Formula, Space group, Functional, Effective mass of electrons [m₀]
La4YLiS8, I-4, r2SCAN meta-GGA, 0.73
Na3MnH6, R-3, HSE06 hybrid DFT, 0.63